Cd3AsCl3 in Pnma, No. 62 by r2SCAN+rVV10 → single-crystal elastic constant C44 9.0 GPa, single-crystal elastic constant C55 8.0 GPa, single-crystal elastic constant C66 14.4 GPa
MnInTiSe3 in P21/m, No. 11 by r²SCAN → single-crystal elastic constant C44 7.7 GPa, single-crystal elastic constant C55 20.6 GPa, single-crystal elastic constant C66 28.5 GPa, single-crystal elastic constant C15 1.4 GPa, single-crystal elastic constant C25 1.6 GPa, single-crystal elastic constant C35 1.4 GPa
Ni8Pt in I4/mmm, No. 139 by r²SCAN → single-crystal elastic constant C11 386 GPa, single-crystal elastic constant C12 108 GPa, single-crystal elastic constant C13 179 GPa, single-crystal elastic constant C33 315 GPa, single-crystal elastic constant C44 137 GPa, single-crystal elastic constant C66 68.2 GPa
Sr2Ag2TeSF2 in P4mm, No. 99 by r²SCAN → single-crystal elastic constant C11 109 GPa, single-crystal elastic constant C12 30.3 GPa, single-crystal elastic constant C13 43.7 GPa, single-crystal elastic constant C33 71.9 GPa, single-crystal elastic constant C44 31.1 GPa, single-crystal elastic constant C66 23.1 GPa
AgMg(SO4)2 in P-1, No. 2 by r²SCAN → single-crystal elastic constant C44 40.4 GPa, single-crystal elastic constant C55 19.8 GPa, single-crystal elastic constant C66 27.8 GPa, single-crystal elastic constant C14 20.4 GPa, single-crystal elastic constant C15 3.0 GPa, single-crystal elastic constant C16 -3.7 GPa
Sc6NiRh5 in Immm, No. 71 by r²SCAN → single-crystal elastic constant C44 56.4 GPa, single-crystal elastic constant C55 32.0 GPa, single-crystal elastic constant C66 56.3 GPa
Ni4Pd3Pt2 in C2/m, No. 12 by r²SCAN → single-crystal elastic constant C11 291 GPa, single-crystal elastic constant C12 163 GPa, single-crystal elastic constant C13 124 GPa, single-crystal elastic constant C22 268 GPa, single-crystal elastic constant C23 150 GPa, single-crystal elastic constant C33 314 GPa
LiTlF4 in I41/a, No. 88 by r²SCAN → single-crystal elastic constant C11 122 GPa, single-crystal elastic constant C12 62.9 GPa, single-crystal elastic constant C13 65.9 GPa, single-crystal elastic constant C33 154 GPa, single-crystal elastic constant C44 28.4 GPa, single-crystal elastic constant C66 13.9 GPa
SrLaCuAlO5 in Pbcm, No. 57 by r²SCAN (remark: elastically unstable) → single-crystal elastic constant C44 73.4 GPa, single-crystal elastic constant C55 -12.7 GPa, single-crystal elastic constant C66 62.8 GPa
KSeH in R3m, No. 160 by r2SCAN+rVV10 → single-crystal elastic constant C11 28.5 GPa, single-crystal elastic constant C12 13.3 GPa, single-crystal elastic constant C13 10.6 GPa, single-crystal elastic constant C33 19.1 GPa, single-crystal elastic constant C44 11.9 GPa, single-crystal elastic constant C14 -7.2 GPa
Ni3Ir2Zn2 in C2/m by r²SCAN → single-crystal elastic constant C46 2.0 GPa
Mg8InGa2 in C2/m, No. 12 by r²SCAN → single-crystal elastic constant C46 0.4 GPa
CuFeF6 in Fm-3m, No. 225 by r2SCAN+U → single-crystal elastic constant C11 279 GPa, single-crystal elastic constant C12 33.9 GPa, single-crystal elastic constant C44 30.4 GPa
SrWF6 in P-1 by r2SCAN+U → single-crystal elastic constant C45 -8.4 GPa, single-crystal elastic constant C46 -2.8 GPa, single-crystal elastic constant C56 -12.3 GPa
CsK2Ag3Sb2 in R-3m, No. 166 by r2SCAN+rVV10 → single-crystal elastic constant C11 39.2 GPa, single-crystal elastic constant C12 15.3 GPa, single-crystal elastic constant C13 16.2 GPa, single-crystal elastic constant C33 38.1 GPa, single-crystal elastic constant C44 17.3 GPa, single-crystal elastic constant C14 -4.5 GPa
lithium magnesium orthosilicate (Li2MgSiO4) in P21/c, No. 14 by r²SCAN → single-crystal elastic constant C11 130 GPa, single-crystal elastic constant C12 57.9 GPa, single-crystal elastic constant C13 59.0 GPa, single-crystal elastic constant C22 176 GPa, single-crystal elastic constant C23 80.1 GPa, single-crystal elastic constant C33 145 GPa
α-CaCl2·4H2O by r2SCAN+rVV10 → single-crystal elastic constant C45 -2.0 GPa, single-crystal elastic constant C46 -0.3 GPa, single-crystal elastic constant C56 1.8 GPa
SrAg2GeSe4 in I222, No. 23 by r2SCAN+rVV10 → single-crystal elastic constant C44 16.4 GPa, single-crystal elastic constant C55 17.3 GPa, single-crystal elastic constant C66 18.8 GPa
Y2ScCu4Si4 in Immm, No. 71 by r²SCAN → single-crystal elastic constant C11 232 GPa, single-crystal elastic constant C12 74.3 GPa, single-crystal elastic constant C13 57.8 GPa, single-crystal elastic constant C22 207 GPa, single-crystal elastic constant C23 58.5 GPa, single-crystal elastic constant C33 235 GPa
Mg8AuZn2 in Immm, No. 71 by r²SCAN → single-crystal elastic constant C11 97.2 GPa, single-crystal elastic constant C12 45.9 GPa, single-crystal elastic constant C13 13.0 GPa, single-crystal elastic constant C22 68.3 GPa, single-crystal elastic constant C23 53.0 GPa, single-crystal elastic constant C33 89.5 GPa
Ba2GeAsN in P21/m, No. 11 by r2SCAN+rVV10 → single-crystal elastic constant C11 86.0 GPa, single-crystal elastic constant C12 32.1 GPa, single-crystal elastic constant C13 36.6 GPa, single-crystal elastic constant C22 62.2 GPa, single-crystal elastic constant C23 26.5 GPa, single-crystal elastic constant C33 82.3 GPa
strontiohurlbutite (SrBe2(PO4)2) by r²SCAN → single-crystal elastic constant C11 170 GPa, single-crystal elastic constant C12 57.9 GPa, single-crystal elastic constant C13 66.8 GPa, single-crystal elastic constant C22 189 GPa, single-crystal elastic constant C23 45.0 GPa, single-crystal elastic constant C33 99.6 GPa
SrMg2MnSe4 in Cmcm, No. 63 by r²SCAN (remark: elastically unstable) → single-crystal elastic constant C44 -3.5 GPa, single-crystal elastic constant C55 30.0 GPa, single-crystal elastic constant C66 31.3 GPa
FeCo2Ga3 in P4/mmm, No. 123 by r²SCAN → single-crystal elastic constant C11 269 GPa, single-crystal elastic constant C12 98.9 GPa, single-crystal elastic constant C13 118 GPa, single-crystal elastic constant C33 197 GPa, single-crystal elastic constant C44 90.3 GPa, single-crystal elastic constant C66 106 GPa